First-principles data

The point defect Ta_{i} in 4H-SiC (most stable configuration of each charge state) was studied in HSE06 (remark: not checked against measurements), where its defect level E(+3/+2) − E_v, hydrostatic strain with ΔV/V₀ = -1.5% equals 1.082 eV, its defect level E(+3/+2) − E_v, hydrostatic strain with ΔV/V₀ = +1.5% equals 1.084 eV, its CTL (+3/+2) referenced to the valence band edge, -2% in-plane biaxial strain on (001) equals 1.028 eV, its CTL (+3/+2) referenced to the valence band edge, +2% in-plane biaxial strain on (001) equals 0.922 eV, its (+3/+2) charge transition level above the VBM at -1% strain under uniaxial stress along [100], most favorable defect orientation equals 1.022 eV and its (+3/+2) charge transition level above the VBM at +1% strain under uniaxial stress along [100], most favorable defect orientation equals 1.040 eV.
Within LAK on r2SCAN geometries, an O atom (bonded to 2 Ga and 1 Zn; 3.53 Å from the defect) at an O vacancy holding two H (charge +2; as one H on metal and a hydroxyl; the missing O was bonded to 1 In and 2 Ga; nearest metals Ga at 1.9 Å, Ga at 2.1 Å, In at 2.3 Å, Zn at 2.9 Å and Zn at 3.1 Å) in InGaZnO4 in the amorphous state (remark: such values missed their lab check; a learned potential made the glass; includes a lasting rearrangement of the glass) is found to have a ¹⁷O NMR quadrupolar coupling parameter C_Q of 4.12 MHz.
Within HSE06, a Si atom (bonded to 3 Si at 2.34 to 2.36 Å and 1 Ge at 2.39 Å; 8.7 Å into the Si0.75Ge0.25 from the interface) in a stack of SiO2 on the (110) surface of Si0.75Ge0.25 constrained in plane to the silicon lattice (remark: one small model of the interface) is found to have an IAO atomic charge of silicon in the electronic ground state of 0.02 e.
Within ωB97M-V//r2SCAN+rVV10, Mo(CO)6 adsorbed on dried amorphous SiO2, with strained, exposed Si and 1.4 free OH per nm² (coverage 0.69 per nm², intact) (remark: the same calculation in r2SCAN+rVV10 missed its lab check; one small patch, and a learned potential made the glass; the surface is metastable, as it has a lower form) is found to have an adsorption energy E_ads (negative = exothermic) of -0.71 eV.